Computed values

the reaction SiHI3* → SiHI2* + I* on Si-terminated ZrSi2(021) (axes c < a < b) was studied in r²SCAN+rVV10//rev-vdW-DF2 (remark: not checked against measurements), where its ΔE_rxn (species adsorbed separately) equals -2.04 eV.
nitrogen substituting for oxygen in amorphous InGaZnO4 (on a threefold O site with Ga (1.85, 1.86 Å) and Zn (2.11 Å) neighbors in the defect-free host, Fermi energy at the conduction band edge, with respect to ½N2 and ½O2) was studied in r2SCAN (remark: a learned potential made the glass; not checked against measurements, and a related check on crystals missed; one site in one model), where its formation energy in charge state -1 equals 3.96 eV.
the reaction Ru(CH2CHCH2)2(cod)(g) + 7 N2H4(g) → Ru(s) + 14 HCN(g) + 18 H2(g) (cod: 1,5-cyclooctadiene) was studied in ωB97M-V with measured sublimation enthalpies (remark: this method missed its lab check), where its Δ_rH(298 K) equals 11.56 eV.
Within r2SCAN, Au substituting for Ta in amorphous TaC (mean of the per-site values) (remark: not checked against measurements; a learned potential made the glass; some hops end in hardly any well; some hops differ from the host atom's; other atoms move most in some hops; some hops don't start from their lowest state; only 2 sites gave a value; sites were chosen for an easy hop of the host's atom) is found to have a vacancy-mechanism activation energy referenced to Ta self-diffusion, ΔE_m − E_b with E_b positive for attraction of -1.92 eV.
Within scalar-relativistic Hartree-Fock, an isolated neutral N–Sr atom pair (lowest electronic state found, relative to the separated-atom limit) (remark: not checked against measurements) is found to have an interatomic potential at 0.45 Å of 786.0 eV, an interatomic potential at 0.5 Å of 585.7 eV, an interatomic potential at 0.6 Å of 344.6 eV, an interatomic potential at 0.7 Å of 208.3 eV, an interatomic potential at 0.8 Å of 124.8 eV and an interatomic potential at 0.9 Å of 74.72 eV.
Within rev-vdW-DF2, the band of the twist of GeH2 bonded to two Si (mixed with the wag of GeH2 bonded to two Si; one mode per cell) at the reacting site before the step Cl* + H* → HCl(g) (with both atoms from the first of two neighbouring top atoms that aren't dimerised (SiH-Cl and GeH-H); each site atom also has an outer H) on otherwise H-passivated Si(001)-(2×1) surface (computational cell 2.4 nm² in area) is found to have a wave number (harmonic) of 548 1/cm.
Within r²SCAN-D4/SMD//B3LYP-D4, NH3 attack on a Zr(OH)3-OZr(OH)3 cluster representing ZrO2 with Zr–O bond rupture in aqueous medium (1 M etchant, 3 more waters treated explicitly, bond from the metal to the incoming group forms first) (remark: this method missed its lab check; the change with temperature is unreliable; the metal has fewer neighbors than in many solids, so may react far more easily than its film; the metal may hold too few waters; ωB97M-V's barriers on metals are below measured ones; forms with a further bridge, which can be much lower, were left out) is found to have a log₁₀(k_TST/s⁻¹) per bond (80 °C, [etchant] = 1 M) of 3.8.
Within r²SCAN+rVV10, a Hf atom (bonded to 4 Cl, and to 3 Al of the surface) of intact adsorbed HfCl4 on clean Al(111) (surface coverage 0.91 nm⁻²) is found to have a minimum Hf–Cl bond length of 2.35 Å, a largest bond length d(Hf–Cl) of 2.55 Å, a shortest adsorbate–surface Hf–Al distance of 2.91 Å, a maximum Hf–Al bond distance to the substrate of 3.23 Å and a height relative to the topmost heavy atom of the surface before adsorption of 2.5 Å.